{"compound": "hexagonal Ni8ZrYB2", "space_group": "P6/mmm", "method": "derived from our DFT code (r2SCAN), and from the RPA on the lowest face (on RPBE's orbitals, with r2SCAN's relaxation)", "ratio of shear modulus times atomic spacing to surface energy by the RPA": 8.7}
{"compound": "tetragonal Be4Nb", "space_group": "I4/mmm", "method": "derived from our DFT code (r2SCAN), and from the RPA on the lowest face (on RPBE's orbitals, with r2SCAN's relaxation)", "ratio of shear modulus times atomic spacing to surface energy by the RPA": 10.0}
{"compound": "cubic IrNiSi", "space_group": "F-43m", "method": "derived from our DFT code (r2SCAN), and from the RPA on the lowest face (on RPBE's orbitals, with r2SCAN's relaxation)", "ratio of shear modulus times atomic spacing to surface energy by the RPA": 9.13}
{"compound": "DyTl", "space_group": "Pm-3m", "method": "derived from VASP (r2SCAN), and from the RPA on the lowest face (on RPBE's orbitals, with r2SCAN's relaxation)", "ratio of shear modulus times atomic spacing to surface energy by the RPA": 5.69}
{"compound": "ThCu4Zn2", "space_group": "I4/mmm", "method": "derived from our DFT code (r2SCAN), and from the RPA on the lowest face (on RPBE's orbitals, with r2SCAN's relaxation)", "ratio of shear modulus times atomic spacing to surface energy by the RPA": 7.8}
{"compound": "B2 RhAl", "space_group": "Pm-3m", "method": "derived from our DFT code (r2SCAN), and from the RPA on the lowest face (on RPBE's orbitals, with r2SCAN's relaxation)", "ratio of shear modulus times atomic spacing to surface energy by the RPA": 12.9}
{"compound": "PmCd2Sn", "space_group": "P4/mmm", "method": "derived from our DFT code (r2SCAN), and from the RPA on the lowest face (on RPBE's orbitals, with r2SCAN's relaxation)", "ratio of shear modulus times atomic spacing to surface energy by the RPA": 11.6}
{"compound": "tetragonal AuZr2Sb3", "space_group": "P-4m2", "method": "derived from our DFT code (r2SCAN), and from the RPA on the lowest face (on RPBE's orbitals, with r2SCAN's relaxation)", "ratio of shear modulus times atomic spacing to surface energy by the RPA": 12.7}
{"compound": "orthorhombic AuY2Ge", "space_group": "Amm2", "method": "derived from our DFT code (r2SCAN), and from the RPA on the lowest face (on RPBE's orbitals, with r2SCAN's relaxation)", "ratio of shear modulus times atomic spacing to surface energy by the RPA": 12.8}
{"compound": "tetragonal Co2YB2", "space_group": "I4/mmm", "method": "derived from our DFT code (r2SCAN), and from the RPA on the lowest face (on RPBE's orbitals, with r2SCAN's relaxation)", "ratio of shear modulus times atomic spacing to surface energy by the RPA": 11.8}
{"compound": "AlB2-type HfB2", "space_group": "P6/mmm", "method": "derived from our DFT code (r2SCAN), and from the RPA on the lowest face (on RPBE's orbitals, with r2SCAN's relaxation)", "ratio of shear modulus times atomic spacing to surface energy by the RPA": 16.4}
{"compound": "WNi3", "space_group": "I4/mmm", "method": "derived from our DFT code (r2SCAN), and from the RPA on the lowest face (on RPBE's orbitals, with r2SCAN's relaxation)", "ratio of shear modulus times atomic spacing to surface energy by the RPA": 8.8}